- Ga on Ta's site in amorphous Ir45Ta55, mean over sites: RPBE on r²SCAN geometries (remark: not checked against measurements; a learned potential made the glass; some hops end in hardly any well; only 2 sites gave a value; sites were chosen for an easy hop of the host's atom) Em into a neighbouring V_Ta 0.10 eV
- Sb on Ta's site in amorphous Ru37Ta37N26, mean over sites: RPBE on r²SCAN geometries (remark: not checked against measurements; a learned potential made the glass; some hops end in hardly any well; only 2 sites gave a value; sites were chosen for an easy hop of the host's atom) Em into a neighbouring V_Ta 0.73 eV